{"formula": "La5Ir2O12", "sg": "C2/m", "case": "(001) surface, ending in half a plane of Ir over 2 O", "xc": "r2SCAN", "surface energy [J/m2]": 0.77}
{"formula": "bismuth oxyselenide(100) surface", "sg": "C2/c", "case": "Bi-terminated, with O beneath", "xc": "r²SCAN+rVV10", "surface energy [J/m2]": 0.37}
{"formula": "YbNi4Au(100) surface", "sg": "F-43m", "case": "terminated by half a layer of Au, with 2 Ni beneath", "xc": "r2SCAN", "surface energy [J/m2]": 1.88}
{"formula": "CaTi5O11(100) surface", "sg": "Pnma", "case": "terminated by 2 O, with 2 Ti and 3 O beneath", "xc": "r2SCAN", "surface energy [J/m2]": 1.25}
{"formula": "BaHf(PO4)2(001) surface", "sg": "C2/m", "case": "terminated by half a layer of Ba, with O beneath", "xc": "r2SCAN", "surface energy [J/m2]": 0.72}
{"formula": "BaPd2Sb2(101) surface", "sg": "I4/mmm", "case": "Sb-terminated, with Pd beneath", "xc": "r²SCAN+rVV10", "surface energy [J/m2]": 0.93}
{"formula": "Ga2GeS", "sg": "I-42d", "case": "(001) surface, ending in half a plane of Ga over GeS", "xc": "r2SCAN", "surface energy [J/m2]": 0.88}
{"formula": "HP-bismuth sesquioxide(10-10) surface", "case": "O-terminated, with O and BiO beneath", "xc": "r2SCAN", "surface energy [J/m2]": 0.48}
{"formula": "CsCl-type FeCo(111) surface", "case": "terminated by half a layer of Fe, with Co beneath", "xc": "r2SCAN", "surface energy [J/m2]": 3.10}
{"formula": "LiSrBO3(100) surface", "sg": "P21/c", "case": "O-terminated, with Li beneath", "xc": "r2SCAN", "surface energy [J/m2]": 0.83}
{"formula": "Sc2V3Si4(110) surface", "sg": "P41212", "case": "Sc4VSi4-terminated, with 2 Si beneath", "xc": "r2SCAN", "surface energy [J/m2]": 1.93}
{"formula": "Mg2ZnS3", "sg": "Cc", "case": "(010) surface, ending in MgZnS2 over Mg2S2", "xc": "r2SCAN", "surface energy [J/m2]": 0.61}
{"formula": "CuPtF6(01-1) surface", "sg": "P-1", "case": "terminated by half a layer of F, with half a layer of F and 2 F beneath", "xc": "r2SCAN", "surface energy [J/m2]": 0.35}
{"formula": "B2 PdBe(100) surface", "sg": "Pm-3m", "case": "terminated by half a layer of Be, with Pd beneath", "xc": "r2SCAN", "surface energy [J/m2]": 1.86}
{"formula": "La2MgVO6(11-20) surface", "sg": "R-3", "case": "O-terminated, with O and O beneath", "xc": "r²SCAN+U", "surface energy [J/m2]": 1.21}
{"formula": "Ag2Zn2F7", "sg": "Fd-3m", "case": "(110) surface, ending in half a plane of F over half a plane of AgZn, half a plane of F and AgZnF3", "xc": "r2SCAN", "surface energy [J/m2]": 0.52}